{"compound": "SiHI2 adsorbed on O-precovered (5.9 nm⁻²) Si-terminated Mo3Si(110)", "system": "1.35 nm² cell", "method": "rev-vdW-DF2", "remark": "this method missed its lab check on clean surfaces; the layer rearranges into a higher form than its reference, and a lower one may exist", "E_f [HI(g)/SiH4(g)/H2(g) reference] [eV]": -3.02}
{"compound": "SiHI2* on Si-terminated NiSi2(111) precovered by CH2CHCH2* at 5.2 nm⁻²", "system": "1.15 nm² cell", "method": "r2SCAN+rVV10//rev-vdW-DF2", "remark": "the same calculation in rev-vdW-DF2 missed its lab check on clean surfaces; the layer rearranges into a higher form than its reference, and a lower one may exist; the layer has a lower arrangement that the search missed; the search may have missed a lower arrangement of the layer", "E_f [HI(g)/SiH4(g)/H2(g) reference] [eV]": -1.33, "change in adsorption energy relative to the clean surface (positive = weaker binding) [eV]": 1.27}
{"compound": "H interstitial close to the Ge(001)/Al2O3 interface", "system": "4.6 Å into the amorphous Al2O3 from interface 1, the upper (001) face of Ge against Al2O3, bonded to 1 O at charge +1, bonded to 2 Al at charge -1, Fermi level at the VBM of Ge, against H2 molecules", "method": "HSE", "remark": "one site in one model; includes a wider rearrangement of the stack; not checked against measurements", "defect formation energy in charge state +1 [eV]": -1.15}
{"compound": "SiH2I adsorbed on Ru/Si-terminated CsCl-type RuSi(110) precovered with 12.3 O per nm²", "system": "0.97 nm² cell", "method": "rev-vdW-DF2", "remark": "this method missed its lab check on clean surfaces; the surface itself rearranges; the layer rearranges into a lower form than its reference; an adsorbed state may be short-lived; the layer has a lower arrangement that the search missed; the search may have missed a lower arrangement of the layer; may include a further rebuilding of the surface", "E_f [SiH4(g)/HI(g)/H2(g) reference] [eV]": -1.28, "change in adsorption energy relative to the clean surface (positive = weaker binding) [eV]": 1.03}
{"compound": "a-In-Ga-Zn-O (In:Ga:Zn = 5:1:3) containing an Cl_i defect", "system": "at a site where it rests at charge -1 as a chloride ion, with Cl bonded to In at 2.75 Å, In at 2.77 Å, In at 2.81 Å, Fermi level at the conduction band minimum, against ½Cl2", "method": "r²SCAN", "remark": "a learned potential made the glass; not checked against measurements; one site in one model; includes a lasting rearrangement of the glass", "formation energy in charge state -1 [eV]": -1.35}
{"compound": "interstitial hydrogen close to the interface between HfO2 and GaN(0001)", "system": "0.1 Å into the GaN from interface 2, the N face, (000-1), of GaN against HfO2, bonded to 1 N at charge +1, bonded to 2 Hf at charge -1, Fermi level at the VBM of GaN, against H2 molecules", "method": "HISS", "remark": "one site in one model; not checked against measurements", "defect formation energy in charge state +1 [eV]": -3.21, "defect formation energy in charge state -1 [eV]": 3.53}
{"compound": "O interstitial in amorphous Ga-Zn-O (Ga:Zn = 1:2)", "system": "at a site where it rests at charge 0 as a peroxide ion, with O bonded to Ga at 1.97 Å, Zn at 2.29 Å, and O bonded to Zn at 2.05 Å, Ga at 2.11 Å, Zn at 2.21 Å, Fermi level at the conduction band minimum, against ½O2", "method": "HISS", "remark": "a learned potential made the glass; not checked against measurements, and a related check on crystals missed; one site in one model", "formation energy in charge state 0 [eV]": 0.47, "formation energy in charge state -2 [eV]": -2.73}
{"compound": "nitrogen adatom on chlorine-precovered iridium (111) (7.8 × 10¹⁴ Cl atoms/cm²)", "system": "1.03 nm² cell", "method": "r2SCAN+rVV10//rev-vdW-DF2", "remark": "the same calculation in rev-vdW-DF2 missed its lab check on clean surfaces; the layer rearranges into a higher form than its reference, and a lower one may exist; the search may have missed a lower arrangement of the layer", "ΔE_form (ref. NH3(g) and H2(g)) [eV]": 1.63, "change in adsorption energy relative to the clean surface (positive = weaker binding) [eV]": 1.10}
{"compound": "H interstitial close to the Si(001)/HfSiO4 interface", "system": "0.1 Å into the Si from interface 2, the lower (001) face of Si against HfSiO4, bonded to 1 O at charge +1, bonded to 1 Si at charge -1, Fermi level at the VBM of Si, against H2 molecules", "method": "r²SCAN", "remark": "one site in one model; its rebonding leaves an atom further out short of a bond; not checked against measurements", "defect formation energy in charge state 0 [eV]": 1.31, "defect formation energy in charge state -1 [eV]": 1.62}
{"compound": "Hf(N(CH3)2)2(C5H5) adsorbed on the mixed Hf–N termination of HfN(100)", "method": "RPBE//rev-vdW-DF2", "remark": "the same calculation in rev-vdW-DF2 missed its lab check", "ΔE_form (ref. Hf(s), CH4(g), NH3(g), H2(g)) [eV]": 9.22}
{"compound": "interstitial H near the interface of amorphous La2O3 on amorphous SiO2", "system": "3.5 Å into the amorphous SiO2 from interface 2, bonded to 1 O at charge +1, bonded to 1 Si at charge -1, Fermi level at the VBM of amorphous La2O3, against H2 molecules", "method": "HISS", "remark": "one site in one model; not checked against measurements", "defect formation energy in charge state 0 [eV]": 2.31}
{"compound": "Ga on Si's site near the interface of pseudomorphic Si0.75Ge0.25 on Si(001)", "system": "2.1 Å into the Si0.75Ge0.25 from interface 1, at a site bonded to 4 Si, Fermi level at the VBM of Si0.75Ge0.25, against α-Ga and Si", "method": "HISS", "remark": "one site in one model; a hybrid's energy for a metal is a doubtful reference; not checked against measurements", "defect formation energy in charge state -1 [eV]": 0.98}
{"compound": "Ga replacing Si near the interface of SiO2 on the polar Al0.25Ga0.75N surfaces", "system": "5.8 Å into the amorphous SiO2 from interface 2, the N face, (000-1), of Al0.25Ga0.75N against SiO2, at a site bonded to 4 O, Fermi level at the VBM of Al0.25Ga0.75N, against α-Ga and Si", "method": "r²SCAN", "remark": "one site in one model; includes a wider rearrangement of the stack; not converged with the cell's size; not checked against measurements", "defect formation energy in charge state +2 [eV]": 5.45}
{"compound": "interstitial H atom close to the interface between SiO2 and 4H-SiC(11-20)", "system": "1.5 Å into the 4H-SiC from interface 1, bonded to 1 C + 1 Si at charge +1, bonded to 2 Si at charge -1, Fermi level at the VBM of 4H-SiC, against H2 molecules", "method": "HISS", "remark": "one site in one model; not checked against measurements", "defect formation energy in charge state +1 [eV]": -0.24, "defect formation energy in charge state 0 [eV]": 2.15, "defect formation energy in charge state -1 [eV]": 4.47}
{"compound": "H interstitial close to the Si(111)/Si3N4 interface", "system": "0.8 Å into the amorphous Si3N4 from interface 2, bonded to 1 N at charge +1, bonded to 1 Si at charge -1, Fermi level at the VBM of Si, against H2 molecules", "method": "r²SCAN", "remark": "one site in one model; not checked against measurements", "defect formation energy in charge state +1 [eV]": 0.21, "defect formation energy in charge state -1 [eV]": 0.99}
{"compound": "HCO adsorbed on Mo(321) precovered with 2.7 CH2CHCH2 per nm²", "system": "1.11 nm² cell", "method": "rev-vdW-DF2", "remark": "this method missed its lab check on clean surfaces", "E_f [CH4(g)/H2O(g)/H2(g) reference] [eV]": 0.38, "change in adsorption energy relative to the clean surface (positive = weaker binding) [eV]": 0.20}